wurtzite AlN [P63mc], Be on Al's site next to C on N's site, charge -1, spin 1/2, about C3v symmetry, nucleus: Al with 4 N at 1.89 to 1.93 Å, 2.94 Å from the atom with the most spin by PBEsol on HSE06 geometries => quadrupole coupling eQVzz/h of ²⁷Al 3.92 MHz, net spin on the atom (in its Voronoi cell) 0.006 electrons
θ-alumina [No. 12], Mg–Si complex (Mg(Al)–Si(Al)), charge +1, spin 1/2, on the Al site with 4 O at a mean 1.77 Å and the Al site with 6 O at a mean 1.93 Å, about C1 symmetry, nucleus: Al with 6 O at 1.87 to 1.96 Å, 1.96 Å from the atom with the most spin by r2SCAN on HSE06 geometries (remark: HSE06, which gave the structure, may spread the hole too far) => quadrupole coupling eQVzz/h of ²⁷Al 3.43 MHz, net spin on the atom (in its Voronoi cell) -0.006 electrons